DFT-r2SCAN predicts that orthorhombic BaPdP₂ (Cmcm) has a formation energy per atom of -0.88 eV per atom.

r2SCAN+rVV10 gives rhombohedral AgNiAu₃Sn (R3m) a formation energy per atom of 0.10 eV per atom.

DFT-PBEsol predicts that tetragonal Li₂AgSO₄F (P4̄2m) has a formation energy per atom of -1.67 eV per atom.

DFT-HSE06 gives rhombohedral CaAgAl₄Ge₂ (R3̄m) a formation energy per atom of -0.26 eV per atom.

DFT-HSE06 predicts that tetragonal Ca₄GeSe₅ (I4) has a formation energy per atom of -1.78 eV per atom.

MACE-MPA-0+D3(BJ) (machine-learned potential) gives orthorhombic In₅As₂PSO₂ (Pmm2) a formation energy per atom of -0.54 eV per atom.

DFT (LDA) gives tetragonal CuAg₂SnSe₄ (I4̄) (remark: doubtful: it includes the strain energy of another functional's geometry) a formation energy per atom of -0.16 eV per atom.

MS0 gives tetragonal V₂Cr₃ (I4/mmm) a formation energy per atom of 0.03 eV per atom.

MACE-MPA-0 (machine-learned potential) predicts that rhombohedral Mg₃AlGaO₆ (R3m) has a formation energy per atom of -2.59 eV per atom.

DFT-PBEsol predicts that AgGaTeS (I212121) has a formation energy per atom of -0.34 eV per atom.

OFR2 gives monoclinic Be₂Zn₂STe₃ (Pm) (remark: doubtful: it includes the strain energy of another functional's geometry) a formation energy per atom of -0.55 eV per atom.

PET-OMat-S (machine-learned potential) predicts that tetragonal AgCuIn₂Te₄ (I4̄2m) has a formation energy per atom of -0.29 eV per atom.

DFT (LDA) gives orthorhombic La₂MnCoSi₆ (Amm2) a formation energy per atom of -0.59 eV per atom.

rev-vdW-DF2 predicts that Cd4Br3Cl5 (Pm) (remark: doubtful: it includes the strain energy of another functional's geometry) has a formation energy per atom of -1.17 eV per atom.

DFT-HSE06 predicts that orthorhombic AuCu₂Sn (Amm2) has a formation energy per atom of -0.04 eV per atom.

DFT-PBEsol gives Sc6NiPd2Zn3 (Cmmm) a formation energy per atom of -0.57 eV per atom.

DFT-HSE06 predicts that rhombohedral BaMgPdCd (R3m) has a formation energy per atom of -0.50 eV per atom.

r2SCAN+D3(BJ) predicts that MgSnAsP (I212121) (remark: doubtful: it includes the strain energy of another functional's geometry) has a formation energy per atom of -0.40 eV per atom.

MS-PBEl gives monoclinic Cu₂CaSnSe₃S (Cm) (remark: doubtful: it includes the strain energy of another functional's geometry) a formation energy per atom of -0.62 eV per atom.

PET-OMat-S (machine-learned potential) gives BeSnPAs (Cc) a formation energy per atom of -0.22 eV per atom.

MACE-MPA-0 (machine-learned potential) gives tetragonal TaVNi₂Al₂ (P4̄m2) a formation energy per atom of -0.16 eV per atom.

rVV10 gives monoclinic Cd₄SbAs₃Br₄ (Cm) a formation energy per atom of -0.54 eV per atom.

AM05 gives La6Zn4AlIn (I4/mmm) (remark: doubtful: it includes the strain energy of another functional's geometry) a formation energy per atom of -0.28 eV per atom.

OFR2 predicts that tetragonal LaNb₂Al₄ (I4/mmm) has a formation energy per atom of -0.39 eV per atom.